formula	symmetry	system	functional	remark	²⁵Mg Fermi contact term a$_{iso}$ [MHz]	²⁵Mg axial hyperfine parameter b (A∥ = a + 2b) [MHz]
cubic magnesium oxide	No. 225	gold on the magnesium site, charge 0, spin 1/2, about D4h symmetry, nucleus: Mg with 6 O at 2.04 to 2.11 Å, 4.24 Å from the atom with the most spin, mean of 4 alike	r²SCAN on HSE06 geometries	the isotropic part lacks core polarization	-3.25	-0.48